| Crystal | System | Method | Remark | ¹⁷O quadrupolar coupling constant C_Q [MHz] | Quadrupole asymmetry parameter η |
|---|---|---|---|---|---|
| amorphous InGaZnO4 of low density (5.24 g/cm³) | O atom (bonded to 2 In and 2 Zn at 2.00 to 2.35 Å), defect-free, quenched sample 7 | r²SCAN | such values missed their lab check; a learned potential made the glass; the sign means little, as η is near 1 | -1.72 | 1 |